Simulation summary

Compound, Space group, Case, Method, Remark, Result
clean Rh(111), -, "O atom (bonded to H and C, and to Rh of the surface) of intact adsorbed iPrOH, at a coverage of 1.01/nm²", RPBE ΔSCF on r²SCAN+rVV10 geometries, not checked against measurements, "core-level O 1s binding-energy shift (relative to O bonded to H and C in gaseous iPrOH, after adding the adsorbate-free surface's work function) -0.87 eV"
elementary step TiCl4* + AlCl2* → AlCl3* + TiCl3* on Al-terminated Al3Ti(110), -, -, harmonic transition-state theory on optB88-vdW//rev-vdW-DF2, the same calculation in rev-vdW-DF2 missed its lab check on barriers, "log10 k_fwd (s⁻¹ per site, unit coverages) at 200 °C 8.6; log10 k_fwd (s⁻¹ per site, unit coverages) at 300 °C 9.3; log10 k_fwd (s⁻¹ per site, unit coverages) at 400 °C 9.7; lg(k_rev/s⁻¹) at 300 °C, site-normalised, unit coverages 10.4"
zinc-blende InP, #216, "Au-on-In substitution, defects of charge -2, ignoring scattering from mobile carriers", HSE06 (partly with r²SCAN force constants) + T-matrix and Boltzmann transport, the same calculation in r2SCAN missed its lab check on dopants that give free carriers; the defect's scattering is probably a little low, phononic thermal conductivity at 300 K with 1 × 10¹⁷ defects per cubic centimeter 70.5 W/mK; lattice component of the thermal conductivity at 300 K with 1 × 10¹⁸ defects per cm³ 63.8 W/mK; phononic thermal conductivity at 300 K with 1 × 10¹⁹ defects per cubic centimetre 46.9 W/mK; lattice thermal conductivity (LTC) with 1 × 10^20 defects/cm^3 at T = 300 K 24.1 W/mK; phonon thermal conductivity at 300 K and a defect density of 1 × 10²¹ cm⁻³ 10.1 W/mK
ZnGaInO4, #10, "Be diffusing interstitially, with its cations ordered, path: the lowest for long-range travel along one line, charge +2", DFT-PBEsol, not checked against measurements, migration barrier 1.08 eV
"bare NiSi(010), in the setting Pnma, whose b is the shortest axis", -, "O atom (bonded to C, and to Si of the surface; O-C 1.26 Å, O-surface Si 1.81 Å) of intact adsorbed Mo(CO)6, coverage 0.89 per nm²", r²SCAN+rVV10, "the thin slab distorts; the surface is metastable, as it has a lower form; at best metastable, as a reacted form is lower; a bond of the surface opens", height h above the top non-H atom of the adsorbate-free slab 1.5 angstrom
an isolated pair of neutral P and Se atoms, -, "lowest electronic state found, the interaction energy over the bare nuclei's repulsion", scalar-relativistic r²SCAN, not checked against measurements, screening function φ(0.2 Å) 0.262; screening function φ(0.25 Å) 0.203; screening function φ(0.3 Å) 0.158; screening function φ(0.35 Å) 0.125; screening function φ(0.4 Å) 0.101; screening function φ(0.45 Å) 0.0841
subsurface interstitial O under the Al/Sc-terminated Al3Sc(111) surface, -, "1.1 O atoms/nm², most stable site 2.15 to 4.3 Å deep", rev-vdW-DF2, -, largest host-lattice atomic displacement u_max 0.23 angstrom; host-lattice distortion energy E_dist 0.33 eV
the reaction CHCC(O)CCHCHC* → CCHCHCC(C)O* + CH* on Ir(111), -, -, harmonic transition-state theory on r²SCAN+rVV10//rev-vdW-DF2, the same calculation in rev-vdW-DF2 missed its lab check on barriers, "log10 kf(200 °C) in s⁻¹ 0.0; log10 kf(300 °C) in s⁻¹ 2.3; log10 kf(400 °C) in s⁻¹ 3.9; lg(k_rev/s⁻¹) at 300 °C, site-normalised, unit coverages -0.7"
near-interfacial H_i defect in an a-HfO2/a-InGa3Zn2O8 stack, -, "z = 1.2 Å into a-InGa3Zn2O8 (z = 0 at interface 2), nearest bonded atoms 1 O at q = +1 and 2 Zn at q = -1", DFT-HSE06, one site in one model; shallow levels aren't counted, equilibrium charge state over the entire bandgap of amorphous InGa3Zn2O8 1 e
4H-SiC, -, "Mg-on-Si substitution, Si_k site, net magnetic moment 1 μB when the charge is -1 and 0 μB when it is -2", DFT-HSE06, such energies were too low in their lab check, "photon energy of vertical emission on electron capture at charge -1, if radiative 1.58 eV; vertical optical transition energy for electron ionization at q = -2 2.32 eV; vertical PL energy, valence band hole captured by the defect at q = -2 0.82 eV; E_abs for hole photoemission to the valence band from q = -1 (vertical) 1.56 eV"
Rh3LuB2, #191, "(10-11) single crystal, in-plane transport perpendicular to [-12-10], fully diffuse surface scattering (p = 0)", r²SCAN + a Boltzmann size-effect model, not checked against measurements; its bulk resistivity comes from a calculation that missed its lab check, "ρ_film (5 nm, 295 K) 102 micro-ohm cm; ρ_film (10 nm, 295 K) 84.2 micro-ohm cm; ρ_film (20 nm, 295 K) 74.8 micro-ohm cm"
gaseous PtOCl, -, name: chlorooxoplatinum, r²SCAN-D4//ωB97X-D3(BJ), not checked against measurements; a ground state's spin is unsure, ionization energy without geometry relaxation 10.46 eV; adiabatic ionization energy (AIE) 10.43 eV; VEA 2.84 eV; adiabatic electron affinity (AEA) 3.38 eV
Al2Cu, #140, "free-standing (101) slab, 0.75 nm thick,, 12 atomic planes, both surfaces ending in Al 0.34 Å above the adjacent Cu plane as cut, ordered H overlayer adsorbed on the upper surface at 4.3 atoms nm⁻², current in the [1-1-1] direction at 300 K, from atomic-sphere projections", DFT-r2SCAN, -, "G_ads/G_total (ballistic, adsorbed H) 1.0 %; proportion of the total ballistic conductance G_bal in atomic plane 1 from the top (a plane of aluminum) 4.4 %; proportion of the total ballistic conductance G_bal in atomic plane 2 from the top (a plane of copper) 11.5 %; proportion of the total ballistic conductance G_bal in atomic plane 3 from the top (a plane of aluminum) 5.4 %; proportion of the total ballistic conductance G_bal in atomic plane 4 from the top (a plane of aluminum) 4.7 %; proportion of the total ballistic conductance G_bal in atomic plane 5 from the top (a plane of copper) 13.1 %"
clean Ru(0001), -, "(ethylcyclopentadienyl)(pyrrolyl)ruthenium adsorbed on a full inhibitor layer of butanethiol (bound by BuSH → C4H9S* + ½ H2; 5.7 per nm²), less one molecule per cell,, 1.57 nm² periodic slab, gas held at 10 Pa", transition-state theory on optB88-vdW//r²SCAN+rVV10, not checked against measurements; with estimated vibrations, "log10 of the equilibrium fractional coverage by the intact molecule at 250 °C, ignoring reactions -6.4"
transition state of the gas-phase reaction MoOCl4 + Si(OH)(CH3)(OSiH3)2 → MoO(OSi(CH3)(OSiH3)2)Cl3 + HCl, -, singlet path; second reactant: a molecular model of a silanol beside a methyl; surface modeled: a low-k organosilicate, ωB97X-D3(BJ), -, absolute value of the imaginary frequency 880 cm-1; total Hirshfeld charge of the reactant 1 fragment 0.04 e
polar orthorhombic HfO2 (Pca2_1) (101) surface, -, "polar axis c, bare, lowest termination found, mean of both sides, with O²⁻ added on the polarization's positive face and O²⁻ taken off on its negative one", r²SCAN+rVV10, not checked against measurements, surface energy 2.17 J/m²
the reaction AlH2(CH3)* → AlH2* + CH3* on Al/Ni-terminated NiAl(110), -, -, optB88-vdW//rev-vdW-DF2, this method puts whole depositions too far uphill, reaction energy for separately adsorbed reactants and products 0.81 eV
the aqueous equilibrium [Cd(H2O)7]²⁺ + C3H3N2⁻ ⇌ [Cd(C3H3N2)(H2O)5]⁺ + 2 H2O, -, "ligand, in any protonation state: pyrazole", r²SCAN-D4/SMD//B3LYP-D4 with 12 explicit outer waters, the same calculation in ωB97M-V/SMD missed its lab check; the method's mean absolute error on like measurements is 1.9 log units, lg K for complex formation at 25 °C 5.9
one Al atom on free-standing monolayer 1T-PtS2 with one S vacancy in the upper face, -, where it lands from below, r²SCAN+rVV10, -, Bader charge of Al 1.63 e; site-projected moment of Al (Hirshfeld scheme) 0.00 Bohr magnetons; M_tot 1 Bohr magnetons; closest Al–S distance 2.31 angstrom
gaseous Al(SiCl3)Cl2, -, name: dichloro(trichlorosilyl)aluminium, ωB97M-V//ωB97X-D3(BJ), -, "contribution of aluminum 3p atomic orbitals to the molecular orbital holding the excess electron in the relaxed anion 37 %; contribution of aluminum 3s atomic orbitals to the molecular orbital holding the excess electron in the relaxed anion 26 %; contribution of chlorine 3p atomic orbitals to the molecular orbital holding the excess electron in the relaxed anion 19 %; contribution of silicon 3s atomic orbitals to the molecular orbital holding the excess electron in the relaxed anion 5 %; fraction of the excess-electron orbital not spanned by the occupied free-atom shells at the anion equilibrium geometry 9 %; r_rms (added-electron orbital, anion at its optimized geometry) 2.2 angstrom"
methylated a-SiO2 (SiOCH model) with 2.8 Si-CH3 and 1.4 OH per nm², -, "reaction O-H* + Ru(EtCp)2 → O-Ru(EtCp)* + EtCpH (Ru(EtCp)2 = bis(ethylcyclopentadienyl)ruthenium) at a full inhibitor layer of methanesulfonic acid (bound by MeSO3H + OH* → CH3SO3* + H2O; 0.7 per nm²), 1.45 nm² periodic slab, gas held at 10 Pa", transition-state theory on HSE06-D3(BJ)//r²SCAN+rVV10, not checked against measurements; one patch of a glass that a learned potential made; the slab may have a lower form; with estimated vibrations, "lg(r_net / s⁻¹) per site, competing pathways excluded, T = 150 °C -23.6; lg(r_net / s⁻¹) per site, competing pathways excluded, T = 250 °C -18.8; lg(r_net / s⁻¹) per site, competing pathways excluded, T = 350 °C -15.9"
polar orthorhombic (Pca21) Hf0.5Zr0.5O2 with Lu on 12.5% of the cation sites and compensating vacancies on 3.12% of the O sites, -, "stress-free, one quasi-random Hf14Zr14Lu4O62 cell, single domain, axis 1 the long one and 3 along the polarization as counted from fluorite", r²SCAN+rVV10, not checked against measurements, piezoelectric charge coefficient (d31) 2.5 pm/V; piezoelectric charge coefficient (d32) -3.5 pm/V; piezoelectric charge coefficient (d15) 3.6 pm/V; piezoelectric charge coefficient (d24) 10.4 pm/V
gaseous Zn(NMe2)2, -, name: bis(dimethylamido)zinc, B2GP-PLYP-D3(BJ)//ωB97X-D3(BJ), not checked against measurements; the ion is at best metastable, adiabatic electron affinity (AEA) -0.06 eV; vertical detachment energy of the anion 1.01 eV
TiCl4 adsorbed on the hydroxylated bixbyite Y2O3 (111) surface (3.1 bridging OH nm⁻²), -, "coverage 0.52 per nm², reacted: split into TiCl3 (on O and Y) and Cl (on Y), 1 Ti-Cl bond opened", rev-vdW-DF2//r²SCAN+rVV10, not checked against measurements; other products may be lower, energy change on reactive adsorption of the gas-phase molecule (negative if exothermic) -4.30 eV